Simulation summary

La$_2$BiSb [#166] | r2SCAN+rVV10 | Im ε$_{inter}$ at ħω = 3 eV 11 | Im ε$_{inter}$ at ħω = 5 eV 10